Computed values

Crystal; Space group; Case; Functional; Remark; Result
GeI4; P-43m; on the lattice of SnI4; DFT-LDA; without LO-TO splitting; highest phonon wavenumber at q = 0 (without LO–TO splitting) 238 cm^-1
Ba4P2FCl; C2/m; -; PET-MAD-S 1.6 (machine-learned potential); -; frequency of the lowest Γ-point optical mode (negative values denote imaginary frequencies) -64.14 cm^-1
Hf2GeSiO8; Cmmm; -; PBE0@PBE; -; theoretical band gap 4.21 eV
LaScAl2O6 (lanthanum scandium aluminum oxide); P-3m1; -; SevenNet-0 (machine-learned potential); -; volume per atom 12.0 Å3/atom
ordered In0.75Al0.25N; Pm; on the lattice of In3GaN4; hybrid DFT (HSE06); -; theoretical band gap 1.23 eV
Sr-Mn-Re-Pb compound Sr2MnRePb4; I-4m2; -; PET-OMat-S (machine-learned potential); doubtful: it relaxed to a cell whose proportions differ from the given one's by over 8%; frequency of the lowest Γ-point optical mode (negative values denote imaginary frequencies) -55.48 cm^-1
B3N2P; Amm2; -; PBE+D3(BJ)+SOC; doubtful: it includes the strain energy of another functional's geometry; formation energy per atom -0.25 eV per atom
ordered SnS1.5Se0.5; Cm; at 1.5 GPa; HSE06@PBE; -; theoretical minimum vertical band gap 1.533 eV